formula	case	theory	remark	intrinsic barrier from the adsorbed state [eV]	energy of the TS referenced to the separated reactants [eV]	transition-state energy relative to the final state, E_TS − E_FS [eV]	effective activation energy E_a,eff (largest uphill climb from any state to a later one) [eV]
Si(100)-(2×1) passivated with one F per dimer atom (two per dimer)	etch step F2(g) → F (on a further Si and a further Si) + F (on a further Si), with the surface's Si-Si parted (the first reaction of F2 near the Ge-Si back bond of (*Si)GeF3; once the site has reacted with 2 F2; Ge in place of the reacting Si atom), 1.18 nm² cell	rev-vdW-DF2//r²SCAN+rVV10	r2SCAN+rVV10 missed its lab check on barriers; another bond may react more easily; the saddle may be that of another motion	0.06	-0.04	5.38	0.06